Simulation summary

* Cd-doped antipolar orthorhombic Pbca HfO2 with 3.12% Cd on the cation sites and 1.56% charge-compensating O vacancies on the O sites, stress-free, one quasi-random Hf31CdO63 cell: r2SCAN+rVV10 volume per cation 33.03 Å3